{"formula": "monoclinic Bi2 Sb4 Se1 Te8", "sg": "No. 8", "xc": "HSE06+D3", "lattice parameter along the a axis [Å]": 22.23, "b [Å]": 4.275, "c-axis length [Å]": 11.39, "volumetric mass density [g/cm3]": 6.837, "average nearest-neighbor distance [Å]": 2.973, "angle β between the conventional lattice vectors a and c [degrees]": 115.9}
{"formula": "rhombohedral As1 Au3 Bi2 H3 La3", "sg": "No. 146", "xc": "PBEsol", "elastic stiffness constant C13 [GPa]": 48.49, "elastic stiffness constant C33 [GPa]": 92.07, "elastic stiffness constant C44 [GPa]": 47.13, "polycrystalline Poisson's ratio ν (Hill average)": 0.280, "longitudinal sound speed in the polycrystalline material [km s⁻¹]": 3.531, "aggregate shear-wave velocity VS [km s⁻¹]": 1.953}
{"formula": "C6H4F8N2O6", "sg": "P-1", "xc": "HSE06+D3(BJ)", "formation energy [eV atom⁻¹]": -0.84}
{"formula": "Sr2IrCd2", "sg": "C2/m", "xc": "HSE06", "electronic DOS in a window of about ±0.2 eV centered on the Fermi energy [states/eV per atom]": 0.379}
{"formula": "trigonal Ag2 Ba1 Mg1 O8 V2", "sg": "No. 147", "xc": "TM", "remark": "doubtful: it includes the strain energy of another functional's geometry", "formation energy [eV atom⁻¹]": -2.18}
{"formula": "orthorhombic K2 O4 P1 Tl1", "sg": "No. 44", "xc": "RS-DDH", "theoretical lowest direct band-gap energy E_dir [eV]": 6.288, "optical transition energy (median) [eV]": 12.39}
{"formula": "V3WTi2C6", "sg": "P-3m1", "xc": "MS1", "remark": "doubtful: it includes the strain energy of another functional's geometry", "formation energy [eV atom⁻¹]": -0.47}
{"formula": "triclinic C₉H₅N", "sg": "No. 2", "case": "at 1.5 GPa", "xc": "RS-DDH", "theoretical bandgap energy [eV]": 4.86}